{"formula": "cubic ordered ScIn0.5Al0.5", "sg": "Fm-3m, no. 225", "xc": "r2SCAN meta-GGA", "volumetric mass density [g/cm^3]": 4.62, "cohesive energy (E_coh) [eV atom⁻¹]": 3.97, "DOS at the Fermi level [per eV per atom]": 0.46}
{"formula": "tetragonal As2Ru2Sr", "sg": "I4/mmm, no. 139", "xc": "r2SCAN meta-GGA", "volumetric mass density [g/cm^3]": 7.34, "energy relative to competing phases [meV/atom]": -117, "cohesive energy (E_coh) [eV atom⁻¹]": 4.79, "DOS at the Fermi level [per eV per atom]": 0.32}
{"formula": "ZrNbGe", "sg": "P4/nmm", "xc": "r2SCAN meta-GGA", "volumetric mass density [g/cm^3]": 7.60, "energy relative to competing phases [meV/atom]": 12, "cohesive energy (E_coh) [eV atom⁻¹]": 6.10, "DOS at the Fermi level [per eV per atom]": 0.41}
{"formula": "hexagonal MoN4Si2", "sg": "P6_3/mmc, no. 194", "xc": "DFT (PBE)", "volumetric mass density [g/cm^3]": 4.33, "cohesive energy (E_coh) [eV atom⁻¹]": 6.14}
{"formula": "In2Se3", "sg": "R3m", "xc": "r2SCAN meta-GGA", "volumetric mass density [g/cm^3]": 5.47, "energy relative to competing phases [meV/atom]": -20, "cohesive energy (E_coh) [eV atom⁻¹]": 3.16, "experiment": "In2Se3 (phase not stated): density = 5.67 g/cm³ (300 K), cohesive energy = 3.05 eV per atom (heats of formation)"}
{"formula": "orthorhombic BrLuS", "sg": "Pmmn, no. 59", "xc": "DFT (PBE)", "volumetric mass density [g/cm^3]": 4.84, "energy relative to competing phases [meV/atom]": -19, "cohesive energy (E_coh) [eV atom⁻¹]": 4.84, "experiment": "density = 5.67 g/cm³ (FeOCl type, X-ray density)"}
{"formula": "tetragonal potassium tetrachloromanganate(II)", "sg": "I-42m, no. 121", "xc": "r²SCAN+U", "volumetric mass density [g/cm^3]": 1.59, "energy relative to competing phases [meV/atom]": 93}
{"formula": "rhombohedral Cl5RbTl4", "sg": "R-3m, no. 166", "xc": "r²SCAN+rVV10", "volumetric mass density [g/cm^3]": 6.48, "energy relative to competing phases [meV/atom]": 1, "cohesive energy (E_coh) [eV atom⁻¹]": 3.11}
{"formula": "MnSnO3(OH)", "sg": "Cc", "xc": "r²SCAN+rVV10", "volumetric mass density [g/cm^3]": 5.78}
{"formula": "tetragonal Ge2Ni2Sr", "sg": "I4/mmm, no. 139", "xc": "DFT (PBE)", "volumetric mass density [g/cm^3]": 6.37, "energy relative to competing phases [meV/atom]": -25, "cohesive energy (E_coh) [eV atom⁻¹]": 4.23, "DOS at the Fermi level [per eV per atom]": 0.65}
{"formula": "monoclinic K3N3Os", "sg": "C2/c, no. 15", "xc": "r²SCAN+rVV10", "volumetric mass density [g/cm^3]": 3.31, "cohesive energy (E_coh) [eV atom⁻¹]": 3.85}
{"formula": "tetragonal thallium tetrafluoroaluminate", "sg": "P4/mmm, no. 123", "xc": "r²SCAN+rVV10", "volumetric mass density [g/cm^3]": 6.19, "energy relative to competing phases [meV/atom]": 10, "cohesive energy (E_coh) [eV atom⁻¹]": 4.89, "experiment": "density = 6.09 g/cm³ (tetragonal)"}